amorphous indium gallium zinc oxide with an atomic ratio of In:Ga:Zn = 2:1:2, O atom (neighbours Ga at 1.88 Å (which has 5 O), Zn at 2.04 Å (4 O), In at 2.18 Å (4 O), In at 2.25 Å (6 O); 2.43 Å from the defect) at an O vacancy (charge +2; the missing O was bonded to 2 In and 1 Zn; nearest metals In at 1.7 Å, In at 2.4 Å, Zn at 2.8 Å, Ga at 3.1 Å and Zn at 3.5 Å) by r2SCAN (remark: not checked against measurements; a learned potential made the glass; without the cell's charged background, about 0.2 eV higher per unit of positive charge; with the core hole its sign may differ) -> initial-state O 1s binding-energy shift (relative to its element's mean in the defect-free film) 0.70 eV, initial-state O 1s binding-energy shift (relative to the same atom without the defect) 1.20 eV